| Crystal | Case | Method | Remark | Result |
|---|---|---|---|---|
| near-interfacial V_O defect with one N atom added, a-Al2O3 on a-In3GaZn2O8 | 0.4 Å into the a-Al2O3 from interface 2 | r2SCAN meta-GGA | one site in one model; includes a wider rearrangement of the stack; not checked against measurements | nitrogen binding energy (positive when bound, relative to the free atom) for a charge-conserving reaction at q = +1 3.51 eV; nitrogen binding energy (positive when bound, relative to the free atom) for a charge-conserving reaction at q = 0 4.35 eV |
| near-interfacial V_O defect with one N atom added, a-SiO2 on a-InGaZnO4 | 1.2 Å into the a-InGaZnO4 from interface 2 | HSE06 hybrid DFT | one site in one model; includes a wider rearrangement of the stack; not checked against measurements | nitrogen binding energy (positive when bound, relative to the free atom) for a charge-conserving reaction at q = +1 2.93 eV |
| near-interfacial V_O defect with one N atom added, a-Al2O3 on a-InGaZnO4 | 0.6 Å into the a-Al2O3 from interface 1 | HSE06 hybrid DFT | one site in one model; a lower structure may be missing; not checked against measurements | E_bind of N (isolated-atom reference, positive = stable against loss of the atom), E_F at the amorphous InGaZnO4 CBM 3.72 eV |
| near-interfacial V_O defect with one N atom added, a-Al2O3 on a-InGa3Zn2O8 | 1.2 Å into the a-Al2O3 from interface 1 | r2SCAN meta-GGA | one site in one model; not checked against measurements | nitrogen binding energy (positive when bound, relative to the free atom) for a charge-conserving reaction at q = 0 5.26 eV |
| near-interfacial V_O defect with one N atom added, a-HfO2 on a-InGaZn4O7 | 6.7 Å into the a-InGaZn4O7 from interface 1 | HISS | one site in one model; a lower structure may be missing; not checked against measurements | E_bind of N (isolated-atom reference, positive = stable against loss of the atom), E_F at the amorphous InGaZn4O7 CBM 4.99 eV |
| near-interfacial V_O defect with one N atom added, a-HfO2 on a-In3GaZn2O8 | 0.5 Å into the a-In3GaZn2O8 from interface 1 | HSE06 hybrid DFT | one site in one model; a lower structure may be missing; includes a wider rearrangement of the stack; not checked against measurements | nitrogen binding energy (positive when bound, relative to the free atom) for a charge-conserving reaction at q = +2 2.89 eV; energy required to remove the N atom to a free atom, with the Fermi level at the VBM of amorphous In3GaZn2O8 5.79 eV; energy gain on capture of a free N atom (positive if bound), Fermi level at the centre of the a-In3GaZn2O8 gap 3.53 eV |